DFT results

At the hybrid DFT (HSE06) level, interstitial tungsten embedded within a suspended 2H-phase WSe₂ monolayer subjected to 2% equibiaxial compression (remark: the same atoms are lower as another defect; not checked against measurements) shows a defect formation energy in the neutral charge state, with the W chemical potential set by bcc W of 6.86 eV, an E_form of the neutral defect, W-rich of 6.86 eV and an E_form of the neutral defect, Se-rich of 8.77 eV.
At the rev-vdW-DF2 level, a vacancy of Hf beside a vacancy of S in free-standing monolayer 1T-HfS2 (remark: not checked against measurements) shows a formation energy when neutral (from hcp Hf and α-S) of 7.82 eV, an E_form of the neutral defect, Hf-rich of 5.46 eV and an E_form of the neutral defect, S-rich of 3.10 eV.
At the rev-vdW-DF2 level, Cr on Se's site in free-standing monolayer 2H-MoSe2 (remark: a lower bound, as the guest's own compounds aren't counted; not checked against measurements) shows an E_f (q = 0, Mo-rich, μ_Cr = μ(bcc Cr)) of 3.16 eV and an E_f (q = 0, Se-rich, μ_Cr = μ(bcc Cr)) of 4.08 eV.
At the rev-vdW-DF2 level, free-standing 1T-PtS₂ monolayer with Ag at the Pt site (remark: a lower bound, as the guest's own compounds aren't counted; not checked against measurements) shows an energy of formation when neutral, platinum-rich, taking silver from its fcc crystal of 2.57 eV and an energy of formation when neutral, sulfur-rich, taking silver from its fcc crystal of 1.58 eV.
At the rev-vdW-DF2 level, In on Sn's site beside a vacancy of S in free-standing monolayer 1T-SnS2 (remark: a lower bound, as the guest's own compounds aren't counted; not checked against measurements) shows an uncharged-defect formation energy (Sn-rich, μ_In from solid In) of 0.75 eV and an uncharged-defect formation energy (S-rich, μ_In from solid In) of 0.20 eV.
According to hybrid DFT (HSE06), vanadium on S's site in free-standing monolayer 2H-WS2 (remark: a hybrid suits the metal reservoir poorly; a lower bound, as the guest's own compounds aren't counted; not checked against measurements) has an E_f (q = 0, W-rich, μ_V = μ(bcc V)) of 2.09 eV and an E_f (q = 0, S-rich, μ_V = μ(bcc V)) of 3.46 eV.
According to r2SCAN+rVV10, interstitial vanadium inside the layer in free-standing monolayer 2H-MoTe2 (remark: not checked against measurements) has a defect formation energy in the neutral charge state, with the V chemical potential set by bcc V of 0.83 eV.
At the r2SCAN+rVV10 level, free-standing hexagonal BN monolayer with one B atom replaced by Mg (remark: depends on the cell's size; a lower bound, as the guest's own compounds aren't counted; not checked against measurements) shows a defect formation energy in the neutral charge state, B-rich limit, hcp Mg reference of 5.71 eV and a defect formation energy in the neutral charge state, N-rich limit, hcp Mg reference of 3.02 eV.
According to r2SCAN+rVV10, Fe interstitial inside the layer of free-standing monolayer 2H-MoS₂ (remark: the same atoms are lower as another defect; not checked against measurements) has a defect formation energy in the neutral charge state, with the Fe chemical potential set by bcc Fe of 5.18 eV.
According to rev-vdW-DF2, substitutional Mg on the Ga site in freestanding GaSe monolayer (remark: a lower bound, as the guest's own compounds aren't counted; not checked against measurements) has a defect formation energy in the neutral charge state, Ga-rich limit, hcp Mg reference of 0.14 eV and a defect formation energy in the neutral charge state, Se-rich limit, hcp Mg reference of -0.92 eV.
According to rev-vdW-DF2, Bi on Se's site in free-standing monolayer 1T-PtSe2 (remark: a lower bound, as the guest's own compounds aren't counted; not checked against measurements) has an uncharged-defect formation energy (Pt-rich, μ_Bi from solid Bi) of 0.63 eV and an uncharged-defect formation energy (Se-rich, μ_Bi from solid Bi) of 1.06 eV.
According to r2SCAN+rVV10, C_Te in free-standing monolayer 2H-WTe₂ (remark: not checked against measurements) has a formation energy when neutral (from graphite and solid Te) of 2.16 eV.
According to rev-vdW-DF2, substitutional Si on the W site in freestanding WSi₂N₄ monolayer (remark: not checked against measurements) has a formation energy when neutral (from diamond-structure Si and bcc W) of 4.47 eV.
At the hybrid DFT (HSE06) level, free-standing 1T-HfSe₂ monolayer with Te at the Se site (remark: not checked against measurements) shows a neutral formation energy referenced to solid Te and solid Se of 0.85 eV.
According to r2SCAN+rVV10, substitutional In on the Si site in freestanding MoSi₂N₄ monolayer (remark: a carrier spreads over the cell; not checked against measurements) has a formation energy when neutral (from solid In and diamond-structure Si) of 4.44 eV.
At the rev-vdW-DF2 level, 1T-SnSe₂ (monolayer, free-standing), defect: Bi adatom (remark: depends on the cell's size; not checked against measurements) shows an E_form of the neutral state, Bi-rich limit (μ_Bi = bulk Bi) of 0.29 eV.
According to r2SCAN+rVV10, substitutional Br on the Te site in freestanding GaTe monolayer (remark: a lower bound, as the guest's own compounds aren't counted; not checked against measurements) has an uncharged-defect formation energy (Ga-rich, μ_Br from solid Br) of 0.06 eV and an uncharged-defect formation energy (Te-rich, μ_Br from solid Br) of 0.77 eV.
At the rev-vdW-DF2 level, atomic chlorine adsorbed on a freestanding monolayer of gray arsenic (remark: not checked against measurements) shows a ΔHf(q = 0) vs Cl₂ gas of -0.33 eV.
According to hybrid DFT (HSE06), an adatom of Ti on the S face of free-standing Janus 2H-WSSe monolayer (remark: not checked against measurements) has a ΔHf for q = 0 with hcp Ti as the reservoir of 2.10 eV.
At the rev-vdW-DF2 level, 1T-ZrSe₂ (monolayer, free-standing), defect: Cl adatom (remark: depends on the cell's size; not checked against measurements) shows a ΔHf(q = 0) vs Cl₂ gas of -0.37 eV.